The ligand transfer F* + SiCl4 → Cl* + SiFCl3, which hands Cl to a top Al atom (originally bonded to 6 F; already with 1 Cl in place of as many F) on α-AlF3(01-12) at its sixfold site (1.92 nm² cell) was studied in rev-vdW-DF2//r2SCAN+rVV10 (remark: r2SCAN+rVV10 missed its lab check on barriers), where its activation barrier (from the adsorbed state) equals 1.75 eV, its transition-state energy (relative to the separated reactants) equals 1.27 eV and its reverse barrier (from the adsorbed products) equals 0.82 eV.

The reaction OH* + iPrOH → OiPr* + H2O (iPrOH = isopropanol) on amorphous Al2O3 with 7.2 OH per nm² (1.11 nm² cell) was studied in ωB97M-V//r2SCAN+rVV10 (remark: r2SCAN+rVV10 missed its lab check on barriers; one patch of a glass that a learned potential made; the slab has a lower form), where its activation barrier (from the adsorbed state) equals 1.10 eV and its transition-state energy (relative to the separated reactants) equals -0.16 eV.

The reaction C2H3O2* → C2H3O* + O* at a full inhibitor layer of acetic acid (bound by AcOH → C2H3O2* + ½ H2; 7.6 per nm²) on Ru (0001), bare (A = 1.57 nm² per cell) was studied in optB88-vdW//r2SCAN+rVV10 (remark: r2SCAN+rVV10 missed its lab check on layers' densities and losses; other bonds change too), where its activation barrier equals 2.79 eV.

The reaction N2(g) → N2* (addition to dangling bonds; one N atom bonds to each site) at two neighbouring top atoms (bare Si and bare Si) on otherwise hydrogen-covered 4H-SiC(0001) (A = 0.98 nm² per surface cell) was studied in HSE06-D3(BJ)//r2SCAN+rVV10 (remark: r2SCAN+rVV10 missed its lab check on barriers; a spin crossing wasn't calculated; its electronic state is in doubt), where its activation barrier (from the adsorbed state) equals 0.12 eV, its transition-state energy (relative to the separated reactants) equals 0.02 eV, its reverse barrier equals 0.74 eV and its overall barrier (largest rise from any state to a later one) equals 0.13 eV.

The reaction O-H* + MoCp2H2 → O-MoH2(C5H5)* + CpH (MoCp2H2 = bis(cyclopentadienyl)dihydridomolybdenum) on hydroxylated monoclinic ZrO₂(1̄11) with 4.5 bridging OH nm⁻² (A = 1.33 nm² per cell) was studied in HSE06-D3(BJ)//r2SCAN+rVV10 (remark: r2SCAN+rVV10 missed its lab check on barriers; includes a rearrangement of the surface), where its activation barrier (from the adsorbed state) equals 1.57 eV.

Within r2SCAN+rVV10, the reaction Hf(OiPr)4 → Hf(OiPr)3* + OiPr* (Hf(OiPr)4 = tetraisopropoxohafnium) on Cu (111), bare (A = 1.48 nm² per cell) (remark: this method missed its lab check on barriers) is found to have an activation barrier (from the adsorbed state) of 0.55 eV and a transition-state energy (relative to the separated reactants) of -1.44 eV.

The reaction N-H* + AlMe2Cl → N-AlMeCl* + CH4 (first ligand exchange) on AlN(101̄0) passivated with NH₂ on Al and H on N, one on each top-layer atom (A = 0.93 nm² per surface cell) was studied in HSE06-D3(BJ)//r2SCAN+rVV10 (remark: r2SCAN+rVV10 missed its lab check on barriers), where its activation barrier (from the adsorbed state) equals 1.32 eV, its transition-state energy (relative to the separated reactants) equals -0.61 eV and its reverse barrier (from the adsorbed products) equals 2.24 eV.

Within r2SCAN+rVV10, the reaction B2H6(g) → BH3* + BH3(g) (dissociative adsorption; one BH3 stays on the Ge atom) at the two atoms of one dimer (bare Ge and bare Si) on otherwise H-saturated Ge(001)(2×1) (A = 2.56 nm² per surface cell) (remark: this method missed its lab check on barriers; the products lie above the transition state; the saddle covers only part of the step) is found to have an activation barrier (from the adsorbed state) of 0.19 eV, a transition-state energy (relative to the separated reactants) of -0.11 eV and an overall barrier (largest rise from any state to a later one, desorption included) of 0.61 eV.

Within ωB97M-V//r2SCAN+rVV10, the reaction O-H* + Ti(OiPr)4 → O-Ti(OiPr)3* + iPrOH (first ligand exchange) on hydroxylated cubic bixbyite In₂O₃(111) with 3.4 bridging OH groups per nm² (A = 1.78 nm² per surface cell) (remark: r2SCAN+rVV10 missed its lab check on barriers) is found to have an activation barrier (from the adsorbed state) of 0.46 eV, a transition-state energy (relative to the separated reactants) of -1.99 eV, a reverse barrier (from the adsorbed products) of 1.00 eV and an overall barrier (largest rise from any state to a later one, desorption included) of 1.49 eV.

Within optB88-vdW//r2SCAN+rVV10, the reaction Ru(tmm)(CO)3 → RuC7H6O3(CH3)* (in which the surface's Si-C bond parts, with what it took from the surface in brackets; Ru(tmm)(CO)3 = tricarbonyl(trimethylenemethane)ruthenium) on amorphous SiO2 with 4.1 Si-CH3 per nm² (1.45 nm² cell) (remark: r2SCAN+rVV10 missed its lab check on barriers; may include the release of crowding strain; one patch of a glass that a learned potential made; the saddle may be that of another motion; the slab may have a lower form) is found to have an activation barrier (from the adsorbed state) of 3.48 eV and a transition-state energy (relative to the separated reactants) of 2.77 eV.

Within HSE06-D3(BJ)//r2SCAN+rVV10, the etch step *Hf + *OH + HBr(g) → *Hf-Br + H2O(g) (HBr turning OH into H2O; once the site has reacted with 1 HBr) on bare monoclinic HfO2(001) (1.06 nm² cell) (remark: not checked against measurements; a higher saddle may lie on the way; a lower path may exist; the reference surface relaxed to a lower form; the saddle covers only a later part of the step; the surface is metastable, as it has a lower form) is found to have an activation barrier (from the adsorbed state) of 0.39 eV, a transition-state energy (relative to the separated reactants) of -0.30 eV and an overall barrier (largest rise from any state to a later one, desorption included) of 0.39 eV.

The reaction O-H* + Si2Cl6 → O-Si(SiCl3)Cl2* + HCl (first ligand exchange; SiCl3 = trichlorosilyl) on hydroxylated β-Ga₂O₃ substrate, (010) face, OH site density 5.8 nm^-2 (terminal) and 5.8 nm^-2 (bridging) (A = 1.37 nm² per surface cell) was studied in HSE06-D3(BJ)//r2SCAN+rVV10 (remark: r2SCAN+rVV10 missed its lab check on barriers; a lower path may exist), where its activation barrier (from the adsorbed state) equals 0.11 eV, its transition-state energy (relative to the separated reactants) equals -0.88 eV, its reverse barrier (from the adsorbed products) equals 0.41 eV and its overall barrier (largest rise from any state to a later one, desorption included) equals 0.31 eV.